First-principles data

Co (space group P6₃/mmc), cleavage fracture along a (0001) sheet of O_i defects, O coverage 4.78 atoms nm⁻² or 1 per 4 primitive 1×1 cells, no net cell charge, cleavage through a 1.98 Å interlayer gap by r2SCAN+rVV10 on rescaled PBEsol geometries (remark: not checked against measurements) -> rigid ΔW_sep per O atom (doped minus pure crystal) -2.20 eV, σ_max of the rigid traction–separation curve (estimated at the PBEsol peak position) 26.3 GPa, relative change in cohesive strength vs. the pure crystal (estimated at the separation where the PBEsol traction peaks) -28.7 %